Simulation summary

formula & space group & method & mean atomic volume [Å^3/atom] \\
\hline
Ca$_2$PdCuP$_2$ (calcium palladium copper phosphide) & Amm2 & GGA-PBEsol & 19 \\